According to r2SCAN+SOC, KTlGa2Br8 (R-3) has a SOC-induced valence-band spin splitting of 0.00 meV, a valence-band spin-splitting constant of 0.00 eV Å, a conduction-band spin splitting of 0.00 meV and a spin-splitting coefficient αCB of 0.00 eV Å.
At the DFT-r2SCAN level, the 193Ir Mössbauer spectrum of Ca2Ir2B (Immm) shows an isomer shift at Ir nuclei with respect to a metallic Ir absorber of 0.64 mm/s.
According to DFT-r2SCAN, terlinguaite (Hg2OCl) has a b-axis electron effective mass of 0.40 mₑ, an electron effective mass at 9° from the c axis of 1.2 mₑ and a me* at 9° from the (100) plane normal of 2.2 mₑ.
According to DFT-r2SCAN, YMgZr2N (P4/mmm, #123) has a wavelength of the dip in reflectivity of 440 nm and a reflectance at the local minimum of the reflection spectrum of 44 %.
At the r2SCAN+rVV10 level, C12H12AgN3O5 (P-1, #2) shows an elastic constant C11 of 24.9 GPa, an elastic constant C12 of 11.2 GPa, an elastic constant C13 of 17.4 GPa, an elastic constant C22 of 23.0 GPa, an elastic constant C23 of 11.1 GPa and an elastic constant C33 of 39.9 GPa.
According to DFT-r2SCAN, LiIn(CN2)2 (Pbcn, #60) has a Pugh ratio (K/G) of 2.82, a longitudinal speed of sound of 5.49 km s⁻¹, a transverse speed of sound of 2.69 km s⁻¹, an average sound velocity of 3.02 km s⁻¹, a TD of 395 K and a κ_min of 1.2 W/m-K.
At the DFT-r2SCAN level, Sr2CaSbO6 (P21/c, #14) shows a Pugh ratio (K/G) of 2.11, a longitudinal speed of sound of 6.08 km s⁻¹, a transverse speed of sound of 3.28 km s⁻¹, an average sound velocity of 3.66 km s⁻¹, a TD of 449 K and a κ_min of 1.2 W/m-K.
At the r2SCAN+rVV10 level, C18H17N3 (P-1) shows a formation energy per atom of 0.03 eV per atom.
At the DFT-r2SCAN level, CuZn2F6 (P21/c, #14) shows a conduction-band effective mass at 16° from the a axis of 21 mₑ.
According to DFT-r2SCAN, RbSnF5 (C2/c) has a m* of holes at 7° from the a-axis of 33 mₑ.
At the DFT-r2SCAN level, PdSb2 (Pnnm, #58) shows a bulk modulus K of 93 GPa.
At the r2SCAN+rVV10 level, the 121Sb Mössbauer spectrum of LaMg2Sb2 (P-3m1, #164) shows a Sb Mössbauer shift δ (w.r.t. InSb) of 1.62 mm/s, an eQV_zz(Sb) of 0.41 mm/s, an electric field gradient Vzz at Sb of -0.95 ×10²¹ V/m² and a ηQ(Sb) of 0.00.
According to DFT-r2SCAN, Ba3Rh2In4 (C2/m, #12) has an avg. Bader charge (Ba) of 1.14 e, an avg. Bader charge (Rh) of -0.98 e and an avg. Bader charge (In) of -0.36 e.
According to r2SCAN+rVV10 shifted to the HSE06 gap, Cs3Ca2At2Cl5 (I4/mmm) has a n∞ of 1.78, a high-frequency dielectric constant ε∞ of 3.16, a refractive index n (λ = 589 nm) of 1.82, a long-wavelength birefringence of 0.024, a Δn at 589 nm of 0.028 and a νd of 29.
According to DFT-r2SCAN, Co3Pd5 (P4/mmm, #123) has a L* value of 85, an a* value of 0.00, a CIE 1976 b* coordinate of 4 and a metric chroma C*ab of 4.
According to DFT-r2SCAN, NiRhPt (Cm, #8) has a modulus of elasticity in shear of 108 GPa, an E-modulus of 281 GPa, a Poisson's ratio σ of 0.30, a crystallographic density Dx of 14.7 g/cm3, a modulus of hydrostatic compression of 237 GPa and a universal anisotropy index A^U of 0.41.
At the DFT-r2SCAN level, Dy2Fe12P7 (Pm, #6) shows a ⟨V_Bader⟩(Dy) of 14.5 Å^3, a ⟨V_Bader⟩(Fe) of 10.8 Å^3 and a ⟨V_Bader⟩(P) of 16.0 Å^3.
At the DFT-r2SCAN level, the 193Ir Mössbauer spectrum of BaIr4S8 (C2/m, #12) shows an average Mössbauer isomer shift (IS) referenced to iridium metal of -0.49 mm/s.
According to DFT-r2SCAN, YZr2NiCu2Al3 (Amm2, #38) has an absorption cross section per particle volume (C_abs/V) for a small sphere immersed in water, 400 to 700 nm of 16 μm²/μm³ and an absorption cross section per particle volume (C_abs/V) for a small sphere immersed in water, 700 to 1350 nm of 5.7 μm²/μm³.
According to DFT-r2SCAN, Mn3NiN antiperovskite has a bulk modulus K of 137 GPa.
At the DFT-r2SCAN level, CuAmSe2 (P3m1, #156) shows an avg. Bader charge (Cu) of 0.42 e, an avg. Bader charge (Am) of 1.55 e and an avg. Bader charge (Se) of -0.98 e.
At the DFT-r2SCAN level, CaAu6Sn (P-1, #2) shows a width of the hyperbolic region of 0.00 eV and an avg. Im ε_inter for λ from 800 to 2500 nm of 51.
According to DFT-r2SCAN, SrLaCu3 (Cmcm, #63) has a Fermi-level DOS projected onto Sr 4d orbitals (per eV per Sr atom) of 0.74, a Fermi-level DOS projected onto La 5d orbitals (per eV per La atom) of 1.23, a Fermi-level DOS projected onto La 4f orbitals (per eV per La atom) of 0.12 and a Fermi-level DOS projected onto Cu 3d orbitals (per eV per Cu atom) of 0.068.
According to DFT-r2SCAN, Cs2KBiF6 (Fm-3m) has an electron band mass of 1.80 mₑ.
According to DFT-r2SCAN, LaPt2Al5 (Immm) has a free-carrier plasma frequency of 4.94 eV, a r.m.s. Fermi speed of 8.17 ×10⁵ m/s, a λ × ρ0 of 17.1 ×10⁻¹⁶ Ω m², a minimum plasma frequency of 4.42 eV, a Drude plasma energy (maximum over directions) of 5.19 eV and a resistivity–mean free path product along the best axis of 15.0 ×10⁻¹⁶ Ω m².
At the r2SCAN+rVV10 level, HgCdGeSe4 (I-4, #82) shows an elastic constant C11 of 58.3 GPa, an elastic constant C12 of 38.6 GPa, an elastic constant C13 of 28.1 GPa, an elastic constant C33 of 45.7 GPa, an elastic constant C44 of 22.5 GPa and an elastic constant C66 of 32.6 GPa.
According to DFT-r2SCAN, Ti2Ga3 (Fdd2, #43) has an ε″ (interband, 0.5 eV) of 48, an ε″ (interband, 0.75 eV) of 34, an ε″ (interband, 1 eV) of 29, an ε″ (interband, 1.25 eV) of 29, an ε″ (interband, 1.5 eV) of 27 and an ε″ (interband, 2 eV) of 19.
According to DFT-r2SCAN, Y5AgAu4 (P4/mmm, #123) has a ⟨V_Bader⟩(Y) of 15.9 Å^3, a ⟨V_Bader⟩(Ag) of 29.5 Å^3 and a ⟨V_Bader⟩(Au) of 30.8 Å^3.
At the DFT-r2SCAN level, ScIr4ZnGa2 (P4/mmm) shows an ε′(633 nm) of 9.7 and an imaginary relative permittivity (2nk) at 633 nm of 15.
According to DFT-r2SCAN, Ag5TeO5 (C2/m) has a shortest Te–O distance of 1.92 Å and a shortest Ag–O distance of 2.18 Å.
According to r2SCAN+rVV10, RaMg2Sb2 (P-3m1, #164) has an energy separation between the two highest valence bands of 0.00 eV.
At the DFT-r2SCAN level, Ba2AgF6 (Cmce) shows a ⟨V_Bader⟩(Ag) of 14.9 Å^3, a ⟨V_Bader⟩(Ba) of 23.9 Å^3 and a ⟨V_Bader⟩(F) of 14.1 Å^3.